DFT results

r²SCAN+rVV10 run on bare alpha-Al2O3(0001), top Al atom (originally bonded to 3 O) carrying 3 Cl and 1 DME (the surface has 3 H on its O atoms; DME = 1,2-dimethoxyethane), 1.37 nm² surface cell (remark: a state may be metastable) finished: Bader charge q of the aluminum atom = 2.52 e, sum of the Bader charges of the ligands = -2.53 e, Δz(Al), outward positive = 2.07 Å, minimum Al-surface bond length = 1.76 Å, number of remaining Al–surface bonds = 1